First-principles data

Within PBEsol ΔSCF on r2SCAN+rVV10 geometries, a Si atom (in C3H10NSi; bonded to N and 3 C) of reacted SiMe3(NHSiMe3) (split into C3H9Si (on O) and C3H10NSi (on Zr)) on bare monoclinic ZrO2(-111) (coverage 0.75 per nm²) (remark: not checked against measurements; other products may be lower) is found to have a core-level Si 2p3/2 binding-energy shift (relative to Si bonded to N and 3 C in gaseous SiMe3(NHSiMe3)) of -0.65 eV. (2,4-dimethylpentadienyl)(ethylcyclopentadienyl)ruthenium adsorbed on clean Cu(111) surface (0.88 nm² periodic slab, gas held at 10 Pa) was studied in transition-state theory on rev-vdW-DF2//r2SCAN+rVV10 (remark: this method missed its lab check on desorption; crowded by its periodic images), where its log10 θeq of the intact molecule at 250 °C, neglecting reactions equals -5.1. Within HSE06 on r2SCAN geometries, an In atom (bonded to 6 O; 2.50 Å from the defect) at interstitial H (charge +1; as a hydroxyl; nearest metals Ga at 2.4 Å, In at 2.5 Å, Ga at 2.6 Å, In at 2.7 Å and Ga at 2.8 Å) in amorphous In-Ga oxide (In:Ga = 1:2) (remark: such values missed their lab check, which had only other elements; a learned potential made the glass) is found to have a ¹¹⁵In NQCC (C_Q) of 137 MHz. Within transition-state theory on rev-vdW-DF2//r2SCAN+rVV10, the reaction H(g) + Cl* → HCl(g) (abstraction by a radical) at a surface Si atom on Cl-covered Si(111) (1.15 nm² cell) (remark: r2SCAN+rVV10 missed its lab check on barriers) is found to have a log10 of the gas-surface reaction rate in s⁻¹ per free site at a reactant gas pressure of 1 Torr and 400 °C of 5.5. Within PBE0-D3(BJ)//ωB97X-D3(BJ), the gas-phase dissociative ionization e⁻ + InMe2Et → InMe2 + C2H5⁺ + 2 e⁻ (remark: not checked against measurements) is found to have an Eth (thermochemical, 0 K) of 10.51 eV. Within DD-PBE0 on HSE06 geometries, Fe on Al's site in alpha-Al2O3 in R-3c (charge +2, spin 3/2, about C3 symmetry, nucleus: Al with 6 O at 1.82 to 2.03 Å, 2.84 Å from the atom with the most spin, mean of 3 alike) (remark: the isotropic part lacks core polarization) is found to have an a_iso(²⁷Al) of 3.76 MHz and a ²⁷Al dipolar hyperfine coupling b (A∥ = a_iso + 2b) of 1.13 MHz. Within DFT-r2SCAN, a silicon vacancy in iridium monosilicide in Pnma (remark: the crystal distorts easily, so it may depend on the cell; may depend on the cell's size) is found to have a point-defect relaxation volume from a 192-site supercell calculation of -5.6 Å³ and a vacancy-to-nearest-Ir distance of 2.40 Å. Within DFT-r2SCAN, a Ga atom (bonded to 4 O; 3.85 Å from the defect) at an O vacancy (charge +2; the missing O was bonded to 2 Ga and 1 Zn; nearest metals Ga at 1.9 Å, Ga at 2.0 Å, Zn at 2.7 Å, Zn at 2.8 Å and Zn at 3.2 Å) in a-InGaZnO4 (cooling rate 3 K/ps) (remark: not checked against measurements; a learned potential made the glass; without the cell's charged background, about 0.2 eV higher per unit of positive charge; with the core hole its sign may differ) is found to have a ΔEB(Ga 1s, initial state) with respect to the pristine-film Ga average of 0.43 eV and an initial-state Ga 1s core-level binding energy shift relative to the same atom in the defect-free structure of 0.26 eV. Al substituting for Ir at the Σ3 (112)[1-10] symmetric tilt grain boundary in IrAl with the CsCl structure (Ir-site substitution 1.4 Å off the boundary plane, one antisite per 0.88 nm² of boundary) was studied in DFT-r2SCAN (remark: not checked against measurements), where its solute segregation energy, referenced to a substitutional site in bulk IrAl (negative values favour segregation) equals -1.13 eV. Within ωB97X-D3(BJ), gaseous InCl2(SMe)⁻ (doublet, anion of: dichloro(methanethiolato)indium) is found to have a zero-point energy correction of 1.110 eV, a lowest harmonic vibrational frequency of 38 cm-1 and an ω_max (harmonic) of 3151 cm-1. an extra H atom in amorphous Ti42Si8N50 (mean over cells, most stable site half filled in equilibrium with ideal H2 gas) was studied in PBEsol on rescaled r2SCAN geometries (remark: not checked against measurements; the glass itself settled at a site, which makes this unsure; a learned potential made the glass), where its base-10 logarithm of the gas pressure in bar at 25 °C equals -14.6, its base-10 logarithm of the gas pressure in bar at 100 °C equals -10.3 and its base-10 logarithm of the gas pressure in bar at 400 °C equals -2.7. The band of the O-H stretch of weakly hydrogen-bonded OH bonded to Hf (one mode per cell) at the reacting site after the step Mo(CO)6 → Mo(CO)5* + CO on hydroxylated (-111) face of monoclinic-phase HfO2 with singly coordinated OH at 2.3 nm⁻² and bridging OH at 2.3 nm⁻² (cell area 1.3 nm²) was studied in r2SCAN+rVV10 (remark: the product may have lower forms), where its avg. bond length (stretching bonds) equals 0.962 Å, its interatomic force constant along the bond axis, from the Cartesian Hessian equals 49.3 eV/Å² and its H···O hydrogen bond distance equals 2.44 Å.